{"formula": "BSeF", "sg": "#38", "case": "gap: HSE06, wavelength: 589, thickness: 500", "xc": "PBE with independent particles and HSE06's gap, where absorption reaches 1 per μm", "remark": "by direct transitions alone, 0.17 eV above the indirect gap", "E(α = 1 μm⁻¹) [eV]": 3.70}